Simulation summary

Within r2SCAN meta-GGA, Ta3NbW (C2/m) is found to have a 11 component of the elastic stiffness tensor in Voigt notation of 298 GPa, a 12 component of the elastic stiffness tensor in Voigt notation of 178 GPa, a 13 component of the elastic stiffness tensor in Voigt notation of 176 GPa, a 22 component of the elastic stiffness tensor in Voigt notation of 299 GPa, a 23 component of the elastic stiffness tensor in Voigt notation of 174 GPa and a 33 component of the elastic stiffness tensor in Voigt notation of 296 GPa.
TiCu5 (F-43m) was studied in r2SCAN meta-GGA, where its 11 component of the elastic stiffness tensor in Voigt notation equals 234 GPa, its 12 component of the elastic stiffness tensor in Voigt notation equals 120 GPa and its 44 component of the elastic stiffness tensor in Voigt notation equals 76.6 GPa.
Within r2SCAN meta-GGA, Y3Rh2Sn (P4/mmm) is found to have a 11 component of the elastic stiffness tensor in Voigt notation of 139 GPa, a 12 component of the elastic stiffness tensor in Voigt notation of 64.8 GPa, a 13 component of the elastic stiffness tensor in Voigt notation of 68.3 GPa, a 33 component of the elastic stiffness tensor in Voigt notation of 127 GPa, a 44 component of the elastic stiffness tensor in Voigt notation of 32.2 GPa and a 66 component of the elastic stiffness tensor in Voigt notation of 25.1 GPa.
Within r2SCAN+rVV10, Sn2PO4 (C2) (remark: elastically unstable) is found to have a 44 component of the elastic stiffness tensor in Voigt notation of -3.6 GPa, a 55 component of the elastic stiffness tensor in Voigt notation of 31.4 GPa, a 66 component of the elastic stiffness tensor in Voigt notation of 20.7 GPa, a 15 component of the elastic stiffness tensor in Voigt notation of 6.6 GPa, a 25 component of the elastic stiffness tensor in Voigt notation of -1.5 GPa and a 35 component of the elastic stiffness tensor in Voigt notation of -15.9 GPa.
Within r2SCAN+rVV10, C22H28Ag2N4O10S2 (P-1) is found to have a 45 component of the elastic stiffness tensor in Voigt notation of -11.0 GPa, a 46 component of the elastic stiffness tensor in Voigt notation of -1.0 GPa and a 56 component of the elastic stiffness tensor in Voigt notation of 7.0 GPa.
Within r2SCAN meta-GGA, Sc3GeSe2 (Immm) is found to have a 11 component of the elastic stiffness tensor in Voigt notation of 153 GPa, a 12 component of the elastic stiffness tensor in Voigt notation of 29.9 GPa, a 13 component of the elastic stiffness tensor in Voigt notation of 63.4 GPa, a 22 component of the elastic stiffness tensor in Voigt notation of 206 GPa, a 23 component of the elastic stiffness tensor in Voigt notation of 30.6 GPa and a 33 component of the elastic stiffness tensor in Voigt notation of 148 GPa.
Within r2SCAN meta-GGA, NbPd2Au2 (C2/m) is found to have a 46 component of the elastic stiffness tensor in Voigt notation of -0.8 GPa.
Within r2SCAN meta-GGA, PdGa4Al (I4/mcm) is found to have a 11 component of the elastic stiffness tensor in Voigt notation of 162 GPa, a 12 component of the elastic stiffness tensor in Voigt notation of 43.0 GPa, a 13 component of the elastic stiffness tensor in Voigt notation of 56.4 GPa, a 33 component of the elastic stiffness tensor in Voigt notation of 218 GPa, a 44 component of the elastic stiffness tensor in Voigt notation of 40.9 GPa and a 66 component of the elastic stiffness tensor in Voigt notation of 48.4 GPa.